compound, symmetry, method, enthalpy of formation [eV per atom]
manganese iron silicide (MnFe4Si3), Im-3m, r²SCAN, -0.2
strontium ruthenium oxide (Sr4Ru4O11), Pm, r²SCAN, -2.0